First-principles data

According to r2SCAN meta-GGA, the (1 0 0) facet of intermetallic Ni3Cu in No. 123 (outermost layer half a plane of NiCu, subsurface 2 Ni) has a Ni magnetic moment (topmost sites, within atomic spheres) of 0.95 Bohr magnetons.

At the HSE06 hybrid DFT level, a Sr substitutional on Hf paired with a Ta substitutional on Hf (Sr(Hf)–Ta(Hf)) in hafnium oxide HfO2 in No. 29 (remark: some electrons of Sr_Hf–Ta_Hf(-6) may be the host's own; Sr_Hf–Ta_Hf(-6) may not be converged; some electrons of Ta_Hf(-4) may be the host's own) shows an association energy for Sr(Hf)′′ + Ta(Hf)′′′′ ⇌ (Sr(Hf)-Ta(Hf))′′′′′′ (energy released on pairing) of -0.93 eV.

At the r2SCAN+rVV10 level, the (0001) facet of hexagonal Ge2Sb2Te5 in No. 164 (outermost layer Te, subsurface Sb) shows a surface formation energy of 0.16 J/m².

According to r2SCAN with HSE06 band edges, a Br monovacancy (V(Br)) in Pb2(BO3)Br in No. 150 has a zero-phonon transition energy for hole capture by the q = 0 defect of 3.41 eV, a d_FC (hole capture, initial charge state 0) of 0.44 eV, a ⟨ħω⟩ (h⁺ capture, initial q = 0) of 50 meV, a lower bound on the Huang–Rhys factor S for hole capture in charge state 0 of 8.8, a classical barrier for nonradiative hole capture in charge state 0 of 4.97 eV and an E_em (radiative h⁺ capture, initial charge 0) of 2.97 eV.

At the r2SCAN+rVV10 with HSE06 band edges level, antisite As on the Ga sublattice (As(Ga)) in Ga4SbAs3 in No. 215 (growth conditions most conducive to defect formation) (remark: further charges may be stable) shows a formation energy with the Fermi level at midgap of 2.12 eV.

At the r2SCAN with HSE06 band edges level, a Li substitutional on Sr (Li(Sr)) in strontium lanthanum indium oxide SrLaInO4 in No. 29 (remark: further charges may be stable) shows an ε(1−/0) − E_v of 0.93 eV and an E_c − ε(1−/0) of 3.38 eV.

According to r2SCAN with HSE06 band edges, a N substitutional on O (N(O)) in barium platinum titanium oxide Ba4PtTi2O10 in No. 64 (Wyckoff position 16g (0.23, 0.11, 0.96), chemical potential limit giving the lowest defect formation energy) has a formation energy (charge +1, Fermi level at VBM) of 2.70 eV, a formation energy (charge 0, Fermi level at VBM) of 3.77 eV and a formation energy (charge -1, Fermi level at VBM) of 5.52 eV.

At the r2SCAN meta-GGA level, the (0001) facet of calcium magnesium copper arsenide Ca3Mg2Cu2As4 in No. 164 (outermost layer Mg, subsurface As, from the bulk band edges) shows a valence band maximum below the vacuum level of 2.51 eV.

According to r2SCAN meta-GGA, the (1 -1 0) facet of Cu2ZnSnSe3S in No. 1 (outermost layer ZnSe, subsurface CuSe, from the bulk band edges) has a valence band maximum below the vacuum level of 5.50 eV.

According to r2SCAN meta-GGA, a dilute Ga impurity in niobium nickel nitride Nb4Ni2N in No. 227 (remark: it replaces Ni; with a chemical potential of -0.68 eV for the replaced atom) has an enthalpy of solution from the pure element of -1.21 eV.

According to r2SCAN meta-GGA, the (0 0 1) facet of gamma-TeO2 (outermost layer O, subsurface Te) has an outward relaxation of surface O atoms relative to the slab center of 0.17 Å.

According to r2SCAN with HSE06 band edges, Rh on Sb's site in RhSbS3 in Pnma has a no. of unpaired electrons for defect charge 0 of 0.00, a no. of unpaired electrons for defect charge -1 of 1 and a no. of unpaired electrons for defect charge -2 of 0.00.